DFT results

Calculations on the lanthanum yttrium oxide La₃YO (Pm3̄m, no. 221) with r2SCAN+rVV10 yield a total magnetic moment per atom of 0.0 μB/atom.